Formula & System & Functional & Remark & ¹⁷O QCC (C_Q) [MHz] & ηQ \\
\hline
amorphous InGaZnO4 quenched at 3 K/ps & O atom (bonded to 1 In, 2 Ga and 1 Zn; 2.69 Å from the defect) at an O vacancy holding one H (charge +1; as H on metal; the missing O was bonded to 1 In, 1 Ga and 1 Zn; nearest metals In at 1.7 Å, Ga at 2.1 Å, Zn at 2.2 Å, Zn at 2.8 Å and Ga at 3.0 Å) & DFT-r2SCAN & such values missed their lab check; a learned potential made the glass & -4.53 & 0.17 \\